Simulation summary

Formula; System; Functional; Remark; Result
amorphous mixed oxide of indium, gallium and zinc in the atomic proportions 2:1:2; "O atom (bonded to 1 In and 3 Zn; 3.78 Å from the defect) at an O vacancy (charge +2; the missing O was bonded to 2 In, 1 Ga and 1 Zn; nearest metals Ga at 1.6 Å, Zn at 1.9 Å, In at 2.5 Å, In at 2.7 Å and In at 3.3 Å)"; LAK on r²SCAN geometries; "such values missed their lab check; a learned potential made the glass; includes a lasting rearrangement of the glass"; C_Q(¹⁷O) 1.89 MHz
amorphous InGaZnO4 (cooled at 270 K/ps); "O atom (neighbours Zn at 1.94 Å (which has 4 O), Zn at 2.05 Å (4 O), In at 2.07 Å (5 O), Zn at 2.13 Å (4 O); 1.94 Å from the defect) at an O vacancy (charge +2; the missing O was bonded to 1 In, 1 Ga and 1 Zn; nearest metals Zn at 1.9 Å, In at 2.2 Å, Zn at 2.5 Å, Ga at 3.1 Å and Zn at 3.4 Å)"; r2SCAN meta-GGA; "such values missed their lab check; a learned potential made the glass; includes a lasting rearrangement of the glass; the sign means little, as η is near 1"; "C_Q(¹⁷O) 3.12 MHz; asymmetry parameter of the nuclear quadrupole interaction 0.93"
amorphous Ga-Zn oxide (Ga:Zn = 2:1); "O atom (neighbours Ga at 1.89 Å (which has 4 O), Ga at 1.92 Å (4 O), Ga at 1.94 Å (4 O); 2.19 Å from the defect) at an O vacancy (charge +2; the missing O was bonded to 3 Ga; nearest metals Ga at 1.7 Å, Ga at 1.9 Å, Ga at 2.5 Å, Ga at 3.3 Å and Zn at 3.3 Å)"; HSE06 on r²SCAN geometries; "such values missed their lab check; a learned potential made the glass; includes a lasting rearrangement of the glass"; "C_Q(¹⁷O) 6.33 MHz; asymmetry parameter of the nuclear quadrupole interaction 0.33"
amorphous In-Zn-O with In:Zn = 5:1; "O atom (bonded to 4 In; 2.95 Å from the defect) at an O vacancy holding one H (charge +1; as H on metal; the missing O was bonded to 3 In and 1 Zn; nearest metals In at 2.1 Å, In at 2.2 Å, In at 2.6 Å, Zn at 3.3 Å and In at 3.4 Å)"; r2SCAN meta-GGA; "such values missed their lab check; a learned potential made the glass; the sign means little, as η is near 1"; "C_Q(¹⁷O) 1.26 MHz; asymmetry parameter of the nuclear quadrupole interaction 0.92"
amorphous In-Ga oxide (In:Ga = 2:1); "O atom (bonded to 3 In and 1 Ga; 3.11 Å from the defect) at interstitial H (charge -1; as a hydroxyl; nearest metals In at 2.4 Å, In at 2.5 Å, In at 2.5 Å, In at 2.6 Å and Ga at 3.0 Å)"; LAK on r²SCAN geometries; "such values missed their lab check; a learned potential made the glass; metals trap two of the electrons, and in HSE06 such forms are almost never as stable as charge +1; includes a lasting rearrangement of the glass"; C_Q(¹⁷O) 3.97 MHz
amorphous mixed oxide of indium, gallium and zinc in the atomic proportions 1:2:1; O atom (bonded to 2 Ga and 2 Zn at 1.86 to 2.17 Å), quenched structure 7, no defects; LAK on r²SCAN geometries; "such values missed their lab check; a learned potential made the glass; the sign means little, as η is near 1"; C_Q(¹⁷O) 0.99 MHz
amorphous Ga-Zn-O with Ga:Zn = 1:5; O atom (bonded to 1 Ga and 3 Zn at 1.87 to 2.12 Å), quenched structure 5, no defects; LAK on r²SCAN geometries; "such values missed their lab check; a learned potential made the glass"; C_Q(¹⁷O) -2.88 MHz
amorphous In-Zn oxide (In:Zn = 2:1); "O atom (bonded to 3 In and 1 Zn; 2.82 Å from the defect) at an O vacancy holding one H (charge -1; as H on metal; the missing O was bonded to 3 In; nearest metals In at 1.9 Å, In at 2.0 Å, In at 2.7 Å, Zn at 3.0 Å and Zn at 3.1 Å)"; r2SCAN meta-GGA; "such values missed their lab check; a learned potential made the glass; it may ionize in a larger cell; metals trap two of the electrons, and in HSE06 such forms are almost never as stable as charge +1"; "C_Q(¹⁷O) 2.16 MHz; asymmetry parameter of the nuclear quadrupole interaction 0.54"
amorphous In-Ga oxide (In:Ga = 1:5); "O atom (bonded to 1 In and 2 Ga; 3.57 Å from the defect) at an O vacancy holding one H (charge +1; as H on metal; the missing O was bonded to 1 In and 2 Ga; nearest metals Ga at 1.7 Å, In at 2.2 Å, Ga at 2.8 Å, Ga at 3.0 Å and Ga at 3.3 Å)"; LAK on r²SCAN geometries; "such values missed their lab check; a learned potential made the glass; includes a lasting rearrangement of the glass"; C_Q(¹⁷O) 5.15 MHz
amorphous In-Ga-Zn oxide (In:Ga:Zn = 3:2:1); "O atom (bonded to 2 In and 2 Ga; 3.35 Å from the defect) at an O vacancy (charge +2; the missing O was bonded to 1 In, 1 Ga and 2 Zn; nearest metals In at 2.2 Å, Zn at 2.3 Å, Ga at 2.5 Å, Zn at 2.6 Å and In at 3.6 Å)"; HSE06 on r²SCAN geometries; "such values missed their lab check; a learned potential made the glass; includes a lasting rearrangement of the glass"; C_Q(¹⁷O) 3.20 MHz
amorphous In-Zn-O with In:Zn = 1:5; "O atom (bonded to 5 Zn; 2.87 Å from the defect) at an O vacancy (charge +2; the missing O was bonded to 2 In and 2 Zn; nearest metals In at 2.2 Å, Zn at 2.2 Å, In at 2.4 Å, Zn at 2.5 Å and Zn at 3.2 Å)"; r2SCAN meta-GGA; "such values missed their lab check; a learned potential made the glass; the structure isn't a minimum in HSE06; the sign means little, as η is near 1"; "C_Q(¹⁷O) -1.94 MHz; asymmetry parameter of the nuclear quadrupole interaction 0.93"
amorphous In-Ga-Zn oxide (In:Ga:Zn = 1:1:4); "O atom (bonded to 1 In, 1 Ga and 2 Zn; 3.27 Å from the defect) at an O vacancy with one H 3.4 Å away (charge -1; as H on metal; the missing O was bonded to 1 Ga and 2 Zn; the metals nearest to the vacant site are Zn at 1.6 Å, Zn at 1.7 Å, Zn at 2.1 Å, Zn at 2.2 Å and Zn at 3.3 Å)"; LAK on r²SCAN geometries; "such values missed their lab check; a learned potential made the glass; it may ionize in a larger cell; metals trap two of the electrons, and in HSE06 such forms are almost never as stable as charge +1; includes a lasting rearrangement of the glass; the sign means little, as η is near 1"; C_Q(¹⁷O) -3.08 MHz
amorphous In-Ga-Zn oxide (In:Ga:Zn = 10:1:1); O atom (bonded to 3 In at 2.06 to 2.11 Å), defect-free, quenched sample 5; LAK on r²SCAN geometries; "such values missed their lab check; a learned potential made the glass"; C_Q(¹⁷O) 3.65 MHz
amorphous Ga2O3; O atom (bonded to 3 Ga at 1.86 to 2.01 Å), quenched structure 5, no defects; r²SCAN with semicore states; "such values missed their lab check; a learned potential made the glass"; C_Q(¹⁷O) 6.99 MHz
amorphous mixed oxide of indium, gallium and zinc in the atomic proportions 1:3:6; "O atom (bonded to 1 Ga and 3 Zn; 3.04 Å from the defect) at an O vacancy holding one H (charge +1; as H on metal; the missing O was bonded to 1 In, 1 Ga and 2 Zn; nearest metals Zn at 1.9 Å, Zn at 2.0 Å, Ga at 2.4 Å, In at 2.4 Å and Zn at 2.9 Å)"; r2SCAN meta-GGA; "such values missed their lab check; a learned potential made the glass"; "C_Q(¹⁷O) 3.98 MHz; asymmetry parameter of the nuclear quadrupole interaction 0.74"
amorphous Ga-Zn oxide (Ga:Zn = 1:1); "O atom (bonded to 1 Ga and 3 Zn; 3.75 Å from the defect) at an O vacancy (charge 0; the missing O was bonded to 1 Ga and 3 Zn; nearest metals Zn at 1.4 Å, Zn at 1.8 Å, Zn at 2.1 Å, Ga at 2.2 Å and Ga at 3.5 Å)"; LAK on r²SCAN geometries; "such values missed their lab check; a learned potential made the glass"; C_Q(¹⁷O) -2.95 MHz
amorphous Ga-Zn-O with Ga:Zn = 5:1; "O atom (bonded to 3 Ga; 3.55 Å from the defect) at an O vacancy (charge +2; the missing O was bonded to 3 Ga; nearest metals Ga at 2.2 Å, Ga at 2.3 Å, Ga at 2.4 Å, Ga at 2.9 Å and Ga at 3.3 Å)"; r2SCAN meta-GGA; "such values missed their lab check; a learned potential made the glass"; "C_Q(¹⁷O) 6.38 MHz; asymmetry parameter of the nuclear quadrupole interaction 0.27"
amorphous In-Zn-O with In:Zn = 1:1; O atom (bonded to 3 Zn at 1.91 to 1.95 Å), quenched structure 5, no defects; r²SCAN with semicore states; "such values missed their lab check; a learned potential made the glass"; C_Q(¹⁷O) -3.84 MHz
amorphous In-Ga-O with In:Ga = 1:1; "O atom (bonded to 2 In and 1 Ga; 3.47 Å from the defect) at an O vacancy holding one H (charge -1; as H on metal; the missing O was bonded to 1 In and 2 Ga; nearest metals Ga at 1.7 Å, In at 2.0 Å, Ga at 3.0 Å, Ga at 3.5 Å and Ga at 3.5 Å)"; r2SCAN meta-GGA; "such values missed their lab check; a learned potential made the glass; it may ionize in a larger cell; metals trap two of the electrons, and in HSE06 such forms are almost never as stable as charge +1; includes a lasting rearrangement of the glass"; "C_Q(¹⁷O) 6.36 MHz; asymmetry parameter of the nuclear quadrupole interaction 0.42"
amorphous In-Ga oxide (In:Ga = 3:1); "O atom (bonded to 3 In and 1 Ga; 3.44 Å from the defect) at an O vacancy (charge +2; the missing O was bonded to 3 In and 1 Ga; nearest metals In at 1.9 Å, In at 2.2 Å, Ga at 2.4 Å, In at 2.6 Å and In at 3.3 Å)"; r2SCAN meta-GGA; "such values missed their lab check; a learned potential made the glass"; "C_Q(¹⁷O) 2.63 MHz; asymmetry parameter of the nuclear quadrupole interaction 0.77"
amorphous In-Zn-O with In:Zn = 1:2; "O atom (bonded to 2 In and 2 Zn; 3.75 Å from the defect) at interstitial H (charge -1; as a hydroxyl; nearest metals Zn at 2.4 Å, Zn at 2.4 Å, In at 2.6 Å, In at 2.7 Å and Zn at 2.7 Å)"; r2SCAN meta-GGA; "such values missed their lab check; a learned potential made the glass; it may ionize in a larger cell; metals trap two of the electrons, and in HSE06 such forms are almost never as stable as charge +1; includes a lasting rearrangement of the glass"; "C_Q(¹⁷O) -1.52 MHz; asymmetry parameter of the nuclear quadrupole interaction 0.61"
amorphous In-Ga-Zn oxide (In:Ga:Zn = 1:4:1); "O atom (bonded to 3 Ga; 2.60 Å from the defect) at interstitial H (charge +1; as a hydroxyl; nearest metals Ga at 2.5 Å, Ga at 2.6 Å, Ga at 2.6 Å, Ga at 3.1 Å and Ga at 3.2 Å)"; LAK on r²SCAN geometries; "such values missed their lab check; a learned potential made the glass"; C_Q(¹⁷O) 5.87 MHz
amorphous mixed oxide of indium, gallium and zinc in the atomic proportions 5:1:3; "O atom (bonded to 2 In and 2 Zn; 3.71 Å from the defect) at interstitial H (charge -1; as a hydroxyl; nearest metals In at 2.3 Å, Zn at 2.5 Å, In at 2.5 Å, In at 2.7 Å and Zn at 3.0 Å)"; HSE06 on r²SCAN geometries; "such values missed their lab check; a learned potential made the glass; metals trap two of the electrons, and in HSE06 such forms are almost never as stable as charge +1; includes a lasting rearrangement of the glass"; C_Q(¹⁷O) 5.08 MHz
amorphous mixed oxide of indium, gallium and zinc in the atomic proportions 4:2:3; "O atom (bonded to 2 In and 1 Zn; 2.81 Å from the defect) at an O vacancy with one H 2.8 Å away (charge -1; as H on metal; the missing O was bonded to 3 In; the metals nearest to the vacant site are In at 1.9 Å, In at 2.0 Å, In at 2.5 Å, In at 3.1 Å and In at 3.2 Å)"; r2SCAN meta-GGA; "such values missed their lab check; a learned potential made the glass; metals trap two of the electrons, and in HSE06 such forms are almost never as stable as charge +1"; "C_Q(¹⁷O) 5.15 MHz; asymmetry parameter of the nuclear quadrupole interaction 0.62"
amorphous In-Ga-Zn oxide (In:Ga:Zn = 3:1:2); "O atom (bonded to 1 Ga and 2 Zn; 2.83 Å from the defect) at interstitial H (charge +1; as a hydroxyl; nearest metals Zn at 2.4 Å, In at 2.5 Å, Zn at 2.7 Å, In at 2.8 Å and Ga at 2.8 Å)"; HSE06 on r²SCAN geometries; "such values missed their lab check; a learned potential made the glass"; C_Q(¹⁷O) 4.77 MHz
amorphous In2O3; "O atom (bonded to 4 In; 3.41 Å from the defect) at an O vacancy (charge +2; the missing O was bonded to 4 In; nearest metals In at 2.3 Å, In at 2.5 Å, In at 2.5 Å, In at 2.7 Å and In at 3.7 Å)"; r2SCAN meta-GGA; "such values missed their lab check; a learned potential made the glass"; "C_Q(¹⁷O) 1.93 MHz; asymmetry parameter of the nuclear quadrupole interaction 0.44"
amorphous In-Ga-O with In:Ga = 1:2; "O atom (bonded to 3 In and 1 Ga; 3.08 Å from the defect) at interstitial H (charge -1; as H on metal; nearest metals In at 1.8 Å, Ga at 2.3 Å, Ga at 2.5 Å, In at 3.0 Å and In at 3.1 Å)"; LAK on r²SCAN geometries; "such values missed their lab check; a learned potential made the glass; usually not the lowest form at this charge"; C_Q(¹⁷O) 1.15 MHz
amorphous In-Ga-Zn oxide (In:Ga:Zn = 2:1:3); "O atom (bonded to 1 In, 1 Ga and 2 Zn; 3.07 Å from the defect) at an O vacancy (charge +2; the missing O was bonded to 2 In and 1 Zn; nearest metals In at 2.3 Å, In at 2.5 Å, Zn at 2.8 Å, Ga at 2.9 Å and Ga at 3.0 Å)"; r2SCAN meta-GGA; "such values missed their lab check; a learned potential made the glass"; "C_Q(¹⁷O) 3.33 MHz; asymmetry parameter of the nuclear quadrupole interaction 0.43"
amorphous mixed oxide of indium, gallium and zinc in the atomic proportions 4:1:1; "O atom (bonded to 4 In; 3.11 Å from the defect) at an O vacancy holding one H (charge +1; as H on metal; the missing O was bonded to 3 In; nearest metals In at 2.1 Å, In at 2.2 Å, In at 2.9 Å, In at 3.7 Å and In at 3.7 Å)"; HSE06 on r²SCAN geometries; "such values missed their lab check; a learned potential made the glass"; C_Q(¹⁷O) 2.48 MHz
amorphous mixed oxide of indium, gallium and zinc in the atomic proportions 2:3:1; O atom (bonded to 1 In, 1 Ga and 2 Zn at 1.87 to 2.19 Å), quenched structure 3, no defects; r²SCAN with semicore states; "such values missed their lab check; a learned potential made the glass"; C_Q(¹⁷O) 2.44 MHz